Simulation summary

r²SCAN predicts that CaNiC2 (Amm2) has a net spin moment of 0.00 μ_B/atom.

r2SCAN+rVV10 gives NaNi2S2 (Amm2) a maximum on-site magnetic moment of 1.02 μ_B, a Js of 0.00 T, a magnitude of the spin polarization at the Fermi level of 0.0 % and an energy advantage of parallel spin alignment over the best alternative arrangement of -2 meV per magnetic atom.

r2SCAN+U predicts that manganese orthostannate (Fd-3m) has a net spin moment of 0.00 μ_B/atom. As measured, Mn2SnO4 (Fd-3m) has a saturation moment per atom of 0.0543 μB (spinel, magnetisation).

r²SCAN predicts that Tl2Cd3(CN2)4 (C2/m) has an E_form of 0.01 eV/atom.

HSE predicts that AgHg2AuO4 (P-1) has a calculated smallest direct band-gap energy Eg,dir of 2.14 eV.

PBEsol, harmonic predicts that BaBeSi2Te6 (P1) (element: Ba) has a lowest non-acoustic phonon frequency at Γ using the PBEsol functional (negative values denote imaginary modes) of 40 1/cm, a PBEsol wavenumber of the highest mode at q = 0 with no LO-TO correction of 458 1/cm, a minimum phonon wavenumber over wave vectors that double the unit cell (DFT-PBEsol, negative when imaginary) of 21 1/cm, a PBEsol frequency of the most unstable phonon mode (negative, or 0 if no mode is unstable) of 0 1/cm, an upper edge of the PBEsol phonon spectrum of 466 1/cm and a PBEsol mean phonon frequency ⟨ω⟩ of 167 1/cm.

r2SCAN+U gives K3FeF6 (Fm-3m) (remark: the magnetic order is undecided) a maximum on-site magnetic moment of 4.09 μ_B, a Js of 0.00 T and an energy advantage of parallel spin alignment over the best alternative arrangement of 0.0 meV per magnetic atom.

r2SCAN+U gives Na2NiTcO4 (P2/m) (remark: the magnetic order is undecided) a net spin moment of 0.00 μ_B/atom.